Computed values

r2SCAN-D4//ωB97X-D3(BJ) run on loss of F⁻ from SnF2(OH)2 on gas-phase electron attachment to leave neutral SnF(OH)2 (remark: not checked against measurements) finished: thermodynamic threshold (T = 0 K) = 1.32 eV
ωB97M-V/SMD//B3LYP-D4 with no outer waters run on aqueous conversion of [Sc(OH)(H2O)5]²⁺ (octahedral, singlet) to [Sc(OH)(H2O)6]²⁺ (pentagonal bipyramidal, singlet), water in the balanced reaction taken as liquid (remark: not checked against measurements) finished: change in standard Gibbs free energy at 25 °C = 7.0 kJ mol⁻¹
r2SCAN+rVV10 run on single HF molecule on pristine unsupported hexagonal BL SiO2, activated complex for permeation finished: enlargement of the opening, measured as the mean in-plane movement of the guest's nearest neighbours away from it = -0.04 Å, maximum atomic displacement in the sheet = 0.13 Å, sheet distortion energy ΔE_dist = 0.11 eV, total spin magnetic moment = 0.00 μB
RPBE ΔSCF on r2SCAN+rVV10 geometries run on clean Mo(110), surface Mo atom (bonded to 10 Mo, and to Cl and Al of the adsorbate; 0.1 Å above the adsorbate-free surface's top heavy atom) beside reacted AlMe2Cl (split into C2H6Al (on Mo) and Cl (on Mo)), 0.89 nm⁻² coverage (remark: its lab check passed, but had no case like this; other products may be lower) finished: Mo 3d5/2 core-electron binding energy (CEBE) from E_F on a scale anchored to one measured line = 227.77 eV, molybdenum 3d5/2 core-electron binding energy shift (ΔCEBE) from the same level in the substrate = -0.12 eV
transition-state theory on r2SCAN+rVV10 run on β-Si3N4(0001) surface terminated with 6.0 OH nm⁻² and 6.0 NH nm⁻², reaction O-H* + Ru(chd)(CO)3 → O-Ru(CO)3(chd·H)* (Ru(chd)(CO)3 = tricarbonyl(1,3-cyclohexadiene)ruthenium), surface cell area 1.50 nm², p = 10 Pa (remark: this method missed its lab check on sticking probabilities; a lower path may exist; the product can fall back, so it assumes a further step that takes 1 s; the slab has a lower form; with estimated vibrations) finished: log10(net TOF / s⁻¹) at 150 °C, without competing reactions = -12.9, log10(net TOF / s⁻¹) at 250 °C, without competing reactions = -13.1, log10(net TOF / s⁻¹) at 350 °C, without competing reactions = -13.2, log10(net TOF / s⁻¹) at 450 °C, without competing reactions = -13.3
hybrid DFT (HSE06) run on 4H-carborundum, P(Si)–C(i) pair, 4H polytype, charge 0, spin 1/2, on the hexagonal site of Si, about Cs symmetry, nucleus: C with 1 C at 1.40 Å, 1 P at 1.67 Å and 2 Si at 1.99 to 2.21 Å, part of the defect and with the most spin finished: principal ¹³C hyperfine coupling constant of smallest magnitude = -6.96 MHz, A(¹³C) principal value (second largest in magnitude) = -7.64 MHz, principal ¹³C hyperfine coupling constant of largest magnitude = 127 MHz, core-polarization correction to the ¹³C Fermi-contact hyperfine coupling = -51.7 MHz
r2SCAN+rVV10//rev-vdW-DF2 run on NH on Ir(211) (remark: the same calculation in rev-vdW-DF2 missed its lab check) finished: reaction energy of formation from gaseous NH3 and gaseous H2 = -0.44 eV
r2SCAN+rVV10 run on polar orthorhombic (Pca21) HfO2 with Ta on 6.25% of the cation sites and N on 3.12% of the anion sites, stress-free, one quasi-random Hf30Ta2O62N2 cell, uniform polarization reversal with the polar and spacer layers swapping roles (remark: this method missed its lab check; real films switch at far lower fields) finished: homogeneous-switching coercive field from the path's steepest slope, forward = 14.1 MV/cm, intrinsic coercive field from the maximum slope of the switching path, backward = 14.0 MV/cm
rev-vdW-DF2 on r2SCAN+rVV10 geometries run on amorphous SiO_x (x = 1.5) in a supercell of composition Si44O66, reaction Si-Si + HF → Si-F + H-Si of one molecule with one Si-Si bond, lowest identified by screening such bonds (remark: barely checked against measurements; the glass is a bond-switching model; probably about 0.2 eV too low, to judge by coupled cluster on molecules) finished: E(TS) − E(free molecule) − E(empty glass) = 0.55 eV
PBE0-D3(BJ)//ωB97X-D3(BJ) run on gas-phase dissociative ionization e⁻ + AlH2(OSiMe3) → AlH2 + OSiMe3⁺ (rearranged) + 2 e⁻ (remark: not checked against measurements) finished: thermodynamic threshold (T = 0 K) = 11.55 eV
rev-vdW-DF2 run on Pt(CH3C(O)CHC(CH2)O)(acac) adsorbed on Si-terminated PtSi(011) (axes b < a < c), acac: acetylacetonate finished: net Bader charge of the adsorbate = -2.47 e, ΔΦ upon adsorption (1 adsorbate per 1.58 nm²) = -1.04 eV, maximum harmonic vibrational wavenumber of the adsorbate = 3091 cm-1
LAK with a full core hole on r2SCAN geometries run on a-In–Ga–Zn–O with cation ratio In:Ga:Zn = 2:1:2, O atom (neighbours In at 2.02 Å (which has 4 O), In at 2.08 Å (6 O), Zn at 2.14 Å (5 O)), quenched, defect-free, sample ID 2, 1 eV broadening applied, energy calibrant: measured ZnO peak (remark: such values missed their lab check; a learned potential made the glass) finished: X-ray absorption onset E_onset at the O K edge (0.25 Mb criterion) = 530.31 eV, center of mass of the O K-edge XAS spectrum between 528 and 548 eV = 538.25 eV, O K-edge XANES peak energy (peak 1 of 3) = 532.8 eV, position of the 2nd of 3 oxygen K-edge absorption peaks = 534.5 eV, oxygen K-edge NEXAFS peak position (3rd peak out of 3) = 537.8 eV